First-principles data

compound  system  functional  remark  hafnium 4f7/2 core-electron binding energy shift (ΔCEBE) from the same level in the substrate [eV]
fluorinated monoclinic HfO2(001), with 7.6 bridging F per nm²  surface Hf atom (bonded to 4 O and 2 F, and to C of the adsorbate; 1.0 Å below the adsorbate-free surface's top heavy atom) beside intact adsorbed C2H4, coverage 0.95 per nm²  PBEsol ΔSCF on r2SCAN+rVV10 geometries  its lab check passed, but had no case like this; one of several forms of this termination; the surface is metastable, as it has a lower form; less sure for a transition metal in a compound  0.19